Calculated properties

Calculations on monoclinic Co2SbAsS2 [P21, no. 4] (uniaxial [001] strain of +3%, laterally clamped) with DFT-r2SCAN yield a softest optical mode frequency at q = 0 (negative if unstable) of 125.8 1/cm.
With DFT-PBEsol, we obtain for tetragonal ZnLaScCd [I-4m2, no. 119] (fixed MgLaScCd cell) a softest optical mode frequency at q = 0 (negative if unstable) of 75.30 1/cm.
Calculations on trigonal CoP2O6 [P-31m, no. 162] with PET-OMat-S (machine-learned potential) (remark: not the ground state) yield a softest optical mode frequency at q = 0 (negative if unstable) of 204.1 1/cm.
Calculations on tetragonal Ga3In2Bi5 [I-4m2, no. 119] ((100) in-plane biaxial strain of +0.8%) with DFT-PBEsol yield a softest optical mode frequency at q = 0 (negative if unstable) of 23.86 1/cm.